Computed values

NaTaAs2 (I-42d, tetragonal) by PBEsol → volume per atom 28.9 Å3/atom
CaBe (Pmma, orthorhombic) by PET-OMAD-S (machine-learned potential) → volume per atom 25.2 Å3/atom
Te2P2S (R-3m, rhombohedral) by LDA → volume per atom 22.3 Å3/atom
Y3PdAl3Ge2 (P-62m, hexagonal) by PBEsol → volume per atom 19.3 Å3/atom